Simulation summary

crystal & space group & theory & result \\
\hline
AuCsP$_2$S$_7$ & C2/c & r²SCAN+rVV10 & shortest P–S distance 1.95 Å; shortest Au–S distance 2.36 Å; shortest Cs–S distance 3.52 Å \\
AlRh$_2$Sc$_3$ & P4/mmm & r²SCAN & shortest Sc–Rh distance 2.77 Å; shortest Sc–Al distance 2.92 Å \\
SnUTe$_4$ & Cmc2$_1$ & r²SCAN+rVV10 & shortest Sn–Te distance 2.95 Å; Te–Te nearest-neighbor distance 2.95 Å; shortest U–Te distance 3.13 Å \\
La6Cu2Au & Immm & r²SCAN & Cu–Cu nearest-neighbor distance 2.49 Å; shortest La–Cu distance 2.91 Å; shortest La–Au distance 3.20 Å \\
HfBaGeO$_5$ & C2/c & r²SCAN & shortest Ge–O distance 1.77 Å; shortest Hf–O distance 2.00 Å; shortest Ba–O distance 2.55 Å \\
CaCsAs & P4/nmm & r²SCAN+rVV10 & shortest Ca–As distance 2.96 Å; shortest Cs–As distance 3.68 Å \\
K3CaCd2F9 & P-3m1 & r²SCAN & shortest Cd–F distance 2.19 Å; shortest Ca–F distance 2.20 Å; shortest K–F distance 2.99 Å \\
V$_4$Y$_3$SmO$_{16}$ & C222 & r²SCAN & shortest V–O distance 1.70 Å; shortest Y–O distance 2.29 Å; shortest Sm–O distance 2.36 Å \\
K$_2$SeCl$_8$ & C2/m & r²SCAN+rVV10 & Cl–Cl nearest-neighbor distance 2.04 Å; shortest Se–Cl distance 2.39 Å; shortest K–Cl distance 3.14 Å \\
TaMnZn$_2$O$_6$ & P1 & r²SCAN+U & shortest Mn–O distance 1.90 Å; shortest Ta–O distance 1.92 Å; shortest Zn–O distance 1.94 Å \\
Zr6CON & P42nm & r²SCAN & shortest Zr–N distance 2.26 Å; shortest Zr–C distance 2.27 Å; shortest Zr–O distance 2.29 Å \\
SiO2 & P-1 & r²SCAN & shortest Si–O distance 1.61 Å \\